Simulation summary

C$_4$S$_6$ [P2$_1$/c] by MGGAC -> hole eff. mass (directional harmonic avg.) 2.053 m₀
C$_{28}$H$_{12}$F$_4$N$_4$O$_2$S$_2$ [P$\bar{1}$], at a pressure of 4 GPa by rVV10 (remark: doubtful: the gap is so narrow that the bands may be inverted) -> hole eff. mass (directional harmonic avg.) 0.787 m₀
C4H5N2O3P [P21/c], at 2 GPa by r2SCAN+D3(BJ) (remark: doubtful) -> hole eff. mass (directional harmonic avg.) 2.323 m₀
PbGeSi$_4$N$_8$ [I$\bar{4}$] by GFN1-xTB (tight binding) -> hole eff. mass (directional harmonic avg.) 1.930 m₀
Ga$_6$AlInAs$_7$Sb [Cm], [001] axis strained uniaxially by -1.5% by LAK -> hole eff. mass (directional harmonic avg.) 0.195 m₀
chalcopyrite CdSnP$_2$ [I$\bar{4}$2d], +2% (100) biaxial strain by TASK -> hole eff. mass (directional harmonic avg.) 0.212 m₀
Li3AsO4 [P-43n], +3% biaxial strain in the (001) plane, other dimensions held by DFT-PBEsol -> hole eff. mass (directional harmonic avg.) 1.862 m₀, 50th-percentile optical transition energy 9.405 eV, strain energy E$_s$ 7.609 meV atom⁻¹, mean biaxial stress (tension positive) 4.178 GPa
K$_4$Ag$_3$AuZr$_2$S$_8$ [C2] by DFT-HSE06 (remark: doubtful) -> hole eff. mass (directional harmonic avg.) 0.766 m₀
KAlSe2 [I4/mcm], +2.4% biaxial strain in the (001) plane by DFT-r2SCAN -> hole eff. mass (directional harmonic avg.) 1.314 m₀, 50th-percentile optical transition energy 6.637 eV, strain energy E$_s$ 4.944 meV atom⁻¹, mean biaxial stress (tension positive) 1.243 GPa
TeSe3O [P1], +4.5% uniaxial strain along [010] by mTASK -> hole eff. mass (directional harmonic avg.) 0.847 m₀
In$_2$Al$_5$P$_3$As$_4$ [R3m], at a pressure of 2 GPa by SCAN -> hole eff. mass (directional harmonic avg.) 0.278 m₀
CaGeCl4 [C2/m] by r2SCAN-L -> hole eff. mass (directional harmonic avg.) 1.269 m₀
α-tetrathiafulvalene (C$_6$H$_4$S$_4$) [P2$_1$/c], at a pressure of 1 GPa by r2SCAN+D3(BJ) -> hole eff. mass (directional harmonic avg.) 1.810 m₀
Pb₂UP₂O₁₀ [C2/m, monoclinic] by DFT-r2SCAN (remark: doubtful) -> hole eff. mass (directional harmonic avg.) 3.944 m₀
CClF$_3$ [Cmc2$_1$], at a pressure of 3 GPa by DFT-r2SCAN (remark: doubtful) -> hole eff. mass (directional harmonic avg.) 4.057 m₀
InAlS$_3$ [P6$_3$/mmc] by DFT-PBEsol -> hole eff. mass (directional harmonic avg.) 0.778 m₀, Hill shear modulus 32.57 GPa, VRH Young's modulus 86.67 GPa, elastic tensor component C$_{11}$ 121.8 GPa, elastic tensor component C$_{12}$ 84.30 GPa